compound	symmetry	method	ρ [g/cc]	average nearest-neighbor distance [Å]	unit cell dimension a [Å]	b-axis length [Å]	lattice constant c [Å]	interaxial angle β in the conventional cell [deg]
CrSeSO8	Cm	rev-vdW-DF2	3.294	1.613	8.877	7.212	4.627	97.89